Computed values

Ga2AsPSe6Te2 [P1] / DFT-PBEsol / density: 5.003 g cm⁻³ / mean NN distance: 2.379 angstrom / cell length a: 6.391 angstrom / b-axis lattice constant: 6.692 angstrom / c-axis lattice parameter: 7.828 angstrom / mean bond length at the P site for 4-fold coordination: 2.321 angstrom
ScPdPtSn [F-43m] / DFT-r2SCAN / density: 11.00 g cm⁻³ / mean NN distance: 2.836 angstrom / cell length a: 6.550 angstrom / average nearest-neighbor distance at the 8-coordinate Pt site: 2.836 angstrom
Al₃GaN₂AsP [Cm] / DFT-r2SCAN / density: 3.835 g cm⁻³ / mean NN distance: 2.076 angstrom / cell length a: 7.007 angstrom / b-axis lattice constant: 7.097 angstrom / c-axis lattice parameter: 4.955 angstrom / β (conventional cell): 90.10 °
V-Rh compound VRh [Pm3̄m] / DFT-r2SCAN / density: 9.172 g cm⁻³ / mean NN distance: 2.625 angstrom / cell length a: 3.031 angstrom / average nearest-neighbor distance at the 8-coordinate V site: 2.625 angstrom
Ga₆Sb₃Se₂S [C2/m] / DFT-PBEsol / density: 6.373 g cm⁻³ / mean NN distance: 2.706 angstrom / cell length a: 6.655 angstrom / b-axis lattice constant: 11.52 angstrom / c-axis lattice parameter: 6.982 angstrom / β (conventional cell): 108.6 °
InGaAsP [Cc] / DFT-HSE06 / density: 4.990 g cm⁻³ / mean NN distance: 2.446 angstrom / cell length a: 8.200 angstrom / b-axis lattice constant: 8.200 angstrom / c-axis lattice parameter: 7.045 angstrom / β (conventional cell): 125.3 °
BaAsSi [P6̄m2] / DFT-r2SCAN / density: 4.785 g cm⁻³ / mean NN distance: 2.894 angstrom / cell length a: 4.458 angstrom / c-axis lattice parameter: 4.847 angstrom / average nearest-neighbor distance at the 3-coordinate As site: 2.574 angstrom
Mo2WRh5 [Amm2] / DFT-r2SCAN / density: 12.95 g cm⁻³ / mean NN distance: 2.694 angstrom / cell length a: 4.373 angstrom / b-axis lattice constant: 5.464 angstrom / c-axis lattice parameter: 9.556 angstrom / mean bond length at the Mo site for 12-fold coordination: 2.725 angstrom